Simulation summary

bare MgO(100), surface Mg atom (bonded to 4 O, and to 2 F of the adsorbate; level with the adsorbate-free surface's top heavy atom; one of 2 alike) beside reacted hexafluorobutadiene (split into C4F5 (on Mg and O) and F (on Mg)), coverage 0.71 per nm²
functional: HSE06 ΔSCF on r²SCAN+rVV10 geometries
remark: its lab check passed, but had no case like this; other products may be lower
core-level Mg 2p3/2 binding-energy shift (relative to the substrate's own line): 1.12 eV

hydroxylated α-Al2O3(0001) (15.3 bridging OH/nm²), Mg atom (bonded to 2 C, and to 3 O of the surface) of intact adsorbed Mg(EtCp)2, coverage 0.73 per nm²
functional: r²SCAN ΔSCF on r²SCAN+rVV10 geometries
remark: not checked against measurements; partly dissociated, with a bond stretched by over 18%
core-level Mg 2p3/2 binding-energy shift (relative to Mg bonded to 10 C in gaseous Mg(EtCp)2): -2.55 eV
initial-state part of the Mg 2p3/2 shift (relative to Mg bonded to 10 C in gaseous Mg(EtCp)2): -1.63 eV
final-state (screening) part of the Mg 2p3/2 shift (relative to Mg bonded to 10 C in gaseous Mg(EtCp)2): -0.92 eV